Calculated properties

With ωB97M-V//PBE0-D3(BJ), we obtain for the gas-phase reaction B(tBu)3 → B(tBu)2 + tBu (remark: not checked against measurements) a BDE at 298 K of 318.5 kJ/mol, a Gibbs free energy change of the reaction at 298 K and 1 bar of 248 kJ/mol, a Gibbs free energy change of the reaction at 500 K and 1 bar of 199 kJ/mol and a Gibbs free energy change of the reaction at 700 K and 1 bar of 152 kJ/mol.
Calculations on the gas-phase dissociative electron attachment e⁻ + AlMe2Et → AlMeEt + CH3⁻ with B2GP-PLYP-D3(BJ)//ωB97X-D3(BJ) (remark: not checked against measurements) yield a 0 K thermochemical threshold energy of 3.48 eV.
Calculations on P on the Si site (P_Si) in hafnium silicate in I4_1/amd, No. 141 (charge 0, spin 1/2, about C2 symmetry, nucleus: Hf with 8 O at 2.11 to 2.28 Å, 3.72 Å from the atom with the most spin, mean of 2 alike) with DD-PBE0 on HSE06 geometries (remark: this charge is never the stable one) yield a spin density integrated over the atom's Voronoi cell of 0.004 electrons.
Calculations on an O atom (neighbours Ga at 1.85 Å (which has 4 O), Ga at 1.85 Å (4 O), Ga at 1.93 Å (5 O)) in amorphous Ga2O3 (a-Ga2O3) (melt-quench model no. 3, without defects, 1 eV smearing, energy calibration from the experimental ZnO peak position) with LAK with a full core hole on r²SCAN geometries (remark: such values missed their lab check; a learned potential made the glass) yield an oxygen K-edge photoabsorption onset (defined by σ reaching 0.25 Mb) of 533.27 eV, an O K-edge XAS intensity-weighted average energy (IWAE, 528–548 eV) of 538.95 eV, an O K-edge XANES peak energy (peak 1 of 4) of 534.9 eV, an O K-edge XAS peak position (peak 2 of 4) of 537.3 eV, a photon energy at the 3rd of 4 O K-edge absorption maxima of 539.0 eV and an O K-edge XAS peak position (4th of 4 peaks) of 543.6 eV.
With HSE06 on r²SCAN+rVV10 geometries, we obtain for zinc blende AlN with Ga on 50% of the cation sites (stress-free, one quasi-random Al24Ga24N48 cell) (remark: not checked against measurements) an energy relative to the wurtzite phase of 29.0 meV per formula unit.
Calculations on an O atom (bonded to 3 In and 1 Zn; 3.88 Å from the defect) at interstitial H (charge -1; as H on metal; nearest metals In at 1.9 Å, Zn at 1.9 Å, Zn at 2.4 Å, In at 2.5 Å and Ga at 3.2 Å) in amorphous indium gallium zinc oxide with an atomic ratio of In:Ga:Zn = 5:1:6 with LAK on r²SCAN geometries (remark: such values missed their lab check; a learned potential made the glass; usually not the lowest form at this charge) yield a ¹⁷O quadrupole coupling constant (C_Q) of -1.69 MHz.
With r²SCAN-D4/SMD//B3LYP-D4, we obtain for Si nitride Si-N scission by HF (Si(NHSiH3)2(OH)-NHSiH3 cluster, aqueous phase) (3 extra explicit H2O, [etchant] = 1 M, associative pathway) (remark: this method missed its lab check; ωB97M-V's Si-N barriers are far below those from measured etch rates) a free energy of activation ΔG_act (25 °C, max. rise from reactants or any prior minimum) of 44.8 kJ/mol and a base-10 logarithm of the per-bond Eyring rate in s⁻¹ at 25 °C and an etchant concentration of 1 mol L⁻¹ of 5.0.
With HSE, we obtain for B on the C site (B_C) in 4H-silicon carbide (Wyckoff 2a site, 4-fold coordinated by Si, mean neighbour distance 1.89 Å) a dNN(B–Si) at q = +1 of 1.93 Å, a B dopant offset from the lattice site at q = +1 of 0.06 Å, a dNN(B–Si) at q = 0 of 1.92 Å and a B dopant offset from the lattice site at q = 0 of 0.05 Å.
With RPBE, we obtain for the Σ3 (111)[1-10] symmetric tilt grain boundary in bcc Fe (remark: not checked against measurements; a lower structure may exist) an ideal work of separation of 3.35 J m⁻².
With G₀W₀@r²SCAN + r²SCAN relaxation energies, we obtain for Ru on the Ti site (Ru_Ti) in anatase (titanium dioxide) (remark: less sure for a partly filled d or f shell; the host's gap is unsure; not converged with the cell's size; not checked against measurements) a charge-state transition level (4+/3+) referenced to the VBM of 0.41 eV.
With HSE06 on r²SCAN geometries, we obtain for an In atom (bonded to 5 O; 3.04 Å from the defect) at an O vacancy (charge 0; the missing O was bonded to 3 In; nearest metals In at 1.9 Å, In at 2.0 Å, In at 3.0 Å, Zn at 3.3 Å and In at 3.6 Å) in low-density a-InGaZnO4 model with ρ = 4.75 g·cm⁻³ (remark: such values missed their lab check, which had only other elements; a learned potential made the glass) a nuclear quadrupole interaction constant C_Q(¹¹⁵In) of 427 MHz.
With HSE06-D3(BJ)//r²SCAN+rVV10, we obtain for the reaction [C2H3O2]* + MoO2Cl2 → Cl* + [C2H3O2]MoO2Cl* at a full inhibitor layer of acetic acid (bound by AcOH + OH* → C2H3O2* + H2O; 5.4 per nm²), less one molecule per cell, on amorphous Al2O3 surface bearing 7.2 OH groups per nm² (in-plane cell area 1.11 nm²) (remark: not checked against measurements; one patch of a glass that a learned potential made; the reference layer relaxed to a lower form; the slab has a lower form) a ΔETS (vs. separated reactants) of 0.23 eV, an energy barrier with respect to the adsorbed state of 1.45 eV and an energy of the adsorbed products relative to the separated reactants of -0.24 eV.
With HSE, we obtain for NbNi3 in Pmmn, No. 59 (geometry optimized at the r²SCAN level, axis convention a < c < b) a ballistic-limit conductance per cross-sectional area, current crossing the (001) plane of 0.332 ×10¹⁵ S/m², a ballistic-limit conductance per cross-sectional area, current crossing the (100) plane of 0.591 ×10¹⁵ S/m², a ballistic-limit conductance per cross-sectional area, current crossing the (010) plane of 0.672 ×10¹⁵ S/m², a ballistic-limit conductance per cross-sectional area, current crossing the (110) plane of 0.586 ×10¹⁵ S/m², a ballistic-limit conductance per cross-sectional area, current crossing the (101) plane of 0.507 ×10¹⁵ S/m² and a ballistic-limit conductance per cross-sectional area, current crossing the (011) plane of 0.534 ×10¹⁵ S/m².
Calculations on the reaction Al(CH3CH(CH2)CH3)3I* → Al(CH3CH(CH2)CH3)2I* + CH3CH(CH2)CH3* on Al-terminated θ-CuAl2(001) with r²SCAN+rVV10//rev-vdW-DF2 (remark: this method puts whole depositions too far uphill) yield a ΔE of reaction with adsorbates at infinite separation of -0.47 eV.
Calculations on triethylaluminium adsorbed on a full inhibitor layer of (dimethylamino)trimethylsilane (bound by SiMe3(NMe2) + H* → SiC3H9* + C2H7N; 0.7 per nm²) on methylated amorphous SiO2 with 2.8 × 10¹⁴ Si-CH3/cm² and 1.4 × 10¹⁴ OH/cm² (SiOCH model) (A = 1.45 nm², P = 10 Pa) with transition-state theory on r²SCAN+rVV10 (remark: not checked against measurements; one patch of a glass that a learned potential made; the slab may have a lower form; with estimated vibrations) yield a common logarithm of the fraction of sites occupied by the intact molecule at equilibrium at 250 °C, disregarding reactions of -7.7.
Calculations on hydrolysis of the Ga–As bond in the GaAs cluster model Ga(OH)2(H2O)-AsH2 by H2O in aqueous solution (hydrolysis pathway, in pure water, 4 extra water molecules treated explicitly) with ωB97M-V/C-PCM//B3LYP-D4 (remark: this method missed its lab check; the metal has fewer neighbors than in many solids, so may react far more easily than its film; the metal may hold too few waters; ωB97M-V's barriers on metals are below measured ones) yield a free energy of activation ΔG_act (25 °C, max. rise from reactants or any prior minimum) of 95.8 kJ/mol and a common logarithm of the transition-state theory (TST) rate per bond per second in pure water at 25 °C of -4.0.